Simulation summary

1. Si2CN4(100)/SrSe(100): r2SCAN+rVV10 with HSE06 band edges valence band offset (Si2CN4 relative to SrSe) -0.88 eV, conduction band offset (Si2CN4 relative to SrSe) 1.95 eV
2. Rb2Se3(110)/La4O4Se3(100): r2SCAN+rVV10 with HSE06 band edges valence band offset (Rb2Se3 relative to La4O4Se3) 0.29 eV, conduction band offset (Rb2Se3 relative to La4O4Se3) -0.40 eV
3. P63/mmc Ru2B3(10-12) on Pmc21 ScAlN2(010) [wurtzite (10-10)]: r2SCAN+rVV10 (remark: this method failed a lab check: work of separation) interfacial work of separation 2.86 J m-2
4. In0.125Ga0.875As0.25P0.75/AlP interface, strained to AlAs0.125P0.875 (001): HSE06 with spin–orbit coupling conduction band offset (AlP relative to In0.125Ga0.875As0.25P0.75) -0.594 eV, valence band offset (In0.125Ga0.875As0.25P0.75 relative to AlP) 0.806 eV, computed band gap of In0.125Ga0.875As0.25P0.75 1.993 eV, computed band gap of AlP 2.206 eV